First-principles data

| Compound | Symmetry | Theory | ΔEf [eV per atom] |
|---|---|---|---|
| orthorhombic LaBa4Li12 | Pmm2 | DFT-r2SCAN | 0.0 |